DFT results

compound  space group  system  functional  remark  result
La4Cu2O  I4/mmm  (100) surface, 12.3 Å film  r2SCAN+rVV10  -  surface formation energy 1.05 J/m2
Ta2 W5  R-3m  (0001) facet, 19.3 Å thick film  r2SCAN+SOC  -  mean density of states in a window of roughly ±0.2 eV centred on E<sub>F</sub> 0.556 states/eV per atom
GdH3  P-3c1  -  r2SCAN meta-GGA  -  mean density of states in a window of roughly ±0.4 eV centred on E<sub>F</sub> 0.011 states/eV per atom; max. atomic spin moment m<sub>s</sub> 6.772 μB
Rh4 Si3 Sr1  P4/mmm  neutral strontium self-interstitial (Sr<sub>i</sub>), 32-site supercell, all Δμ = 0 relative to the elemental phases  rev-vdW-DF2  doubtful: it includes the strain energy of another functional's geometry  defect formation enthalpy ΔH<sub>f</sub> 4.88 eV
Ba1 P1 Ru1  P4/nmm  -  DFT (PBEsol)  -  mean density of states in a window of roughly ±0.2 eV centred on E<sub>F</sub> 0.666 states/eV per atom
TiCuAl  P-6m2  neutral Cu-on-Al antisite, 36-atom cell, from the pure elements  DFT (PBEsol)  -  defect formation enthalpy ΔH<sub>f</sub> 0.95 eV
Bi1 Sb1 Se5 Sn2  Cm  neutral tin antisite on the bismuth site (SnBi), 36-site supercell, all Δμ = 0 relative to the elemental phases  r2SCAN meta-GGA  -  defect formation enthalpy ΔH<sub>f</sub> -0.11 eV
As1 La1 Ru2 Si1  I4mm  (100) facet, 6.3 Å thick film  HSE06 hybrid DFT  -  mean density of states in a window of roughly ±0.2 eV centred on E<sub>F</sub> 0.502 states/eV per atom
La1 Nb1 Si3  P6<sub>3</sub>/mmc  -  r2SCAN meta-GGA  -  lattice constant a 6.220 Å; lattice parameter c 5.838 Å
ordered In<sub>0.6</sub>Ga<sub>0.4</sub>P  I-4m2  (100) facet, 6.0 Å thick film  HSE06 hybrid DFT  -  average distance from each atom to its closest neighbor 2.446 Å; slab thickness between the outermost nuclei 4.600 Å; minimum nearest-neighbour distance 2.363 Å
TaPd9Zn2  P4/mmm  neutral Pd vacancy (site 1 of 4), 48-atom cell  PBEsol+DMFT  -  largest persistent d-electron local moment in the paramagnet 0.036 μB; maximum instantaneous local moment of a d shell 0.750 μB
In1 La1 Ru1  P31m  neutral ruthenium monovacancy (VRu) (next to 3 In and 6 La), 27-site supercell, all Δμ = 0 relative to the elemental phases  DFT (PBEsol)  -  defect formation enthalpy ΔH<sub>f</sub> -0.17 eV